{"formula": "fluorinated m-ZrO₂(-111) with 18.0 F/nm²", "case": "reaction ZrI* + F* + HI(g) → ZrI2* + HF(g) at a top Zr atom (originally bonded to 6 F; already out on the surface, 6.4 Å from its lattice site), in a rebuilt form of the surface, 1.33 nm² cell", "xc": "r2SCAN+rVV10", "remark": "not checked against measurements; a state may be metastable; the surface has many rebuilt forms, and lower ones may exist; the surface is metastable, as it has a lower form", "reaction energy of the ligand's uptake [eV]": 0.36}